{"formula": "Hf2ZrGeO8", "sg": "Cmmm", "xc": "DD-RSH-CAM", "calculated smallest direct gap [eV]": 5.286}
{"formula": "B4NPAs2", "sg": "P-4m2", "xc": "TASK", "calculated smallest direct gap [eV]": 0.860}
{"formula": "C2H7N3O2", "sg": "P-1", "case": "+2.4% biaxial strain in the (010) plane", "xc": "rVV10", "calculated smallest direct gap [eV]": 3.573}
{"formula": "ordered RbAlSe1.5S0.5", "sg": "P1", "case": "under 3 GPa pressure", "xc": "PBEsol+D3(BJ)", "calculated smallest direct gap [eV]": 3.111}
{"formula": "Cu2CdSiSe4", "sg": "I-42m", "case": "lattice parameters set to Cu2CdGeSe4 values", "xc": "PBEsol", "calculated smallest direct gap [eV]": 0.233}
{"formula": "SeF6", "sg": "Im-3m", "case": "under 6 GPa pressure", "xc": "LDA", "calculated smallest direct gap [eV]": 4.123}
{"formula": "Li2BaGeS3Se", "sg": "Cm", "xc": "WC", "calculated smallest direct gap [eV]": 1.967}
{"formula": "GaSbO4", "sg": "C2/m", "case": "applied [010]–[001] shear of +0.75%", "xc": "GW (G₀W₀@r2SCAN)", "calculated smallest direct gap [eV]": 3.925}